Computed values

compound  space group  functional  branch-point energy relative to the valence band maximum [eV]
Tl2Ge2O7  #74  an estimate of the branch point (r²SCAN)  2.15
TeO3  P-31c  an estimate of the branch point (r²SCAN+rVV10)  3.03